Simulation summary

tetragonal InTaTi2 (space group P4/mmm) by PET-OMat-S (machine-learned potential) → elastic stiffness constant C44 86.56 GPa, VRH Poisson's ratio 0.301, longitudinal sound speed in the polycrystalline material 4.536 km s⁻¹, transverse elastic wave velocity in the polycrystal 2.421 km s⁻¹, Debye temperature derived from elastic moduli 304.2 K
MoSi2-type PdZr2 (space group I4/mmm) by PBEsol → elastic stiffness constant C44 67.11 GPa, VRH Poisson's ratio 0.329, longitudinal sound speed in the polycrystalline material 4.987 km s⁻¹, transverse elastic wave velocity in the polycrystal 2.516 km s⁻¹, Debye temperature derived from elastic moduli 312.4 K
CdIn4P4Se (space group R3m) by MACE-MPA-0 (machine-learned potential) → elastic stiffness constant C44 19.15 GPa, VRH Poisson's ratio 0.329, longitudinal sound speed in the polycrystalline material 4.431 km s⁻¹, transverse elastic wave velocity in the polycrystal 2.238 km s⁻¹, Debye temperature derived from elastic moduli 248.4 K
β-tellurium(VI) oxide, at 2 GPa by PET-OMAD-S (machine-learned potential) → elastic stiffness constant C44 141.2 GPa, VRH Poisson's ratio 0.170, longitudinal sound speed in the polycrystalline material 5.912 km s⁻¹, transverse elastic wave velocity in the polycrystal 3.727 km s⁻¹, Debye temperature derived from elastic moduli 534.1 K